Calculated properties

At the DFT (r2SCAN) level, a chlorine atom occupying a sulfur lattice site (Cl_S) (3-fold site) in V3Ag2SbS6 in P31m (1 out of 18) shows a length of lattice vector a of 5.469 Å, a lattice parameter c of 8.201 Å, a doped-site bond distance d_avg, averaged over the 3 nearest neighbours of 2.384 Å and a ΔV/V (per-atom volumes) of 0.565 %.

According to SevenNet-0 (machine-learned potential), Zr5Ni2 in C2/c has a wavenumber of the lowest-lying optical phonon at the Brillouin zone centre (negative if imaginary) of 45.51 cm^-1.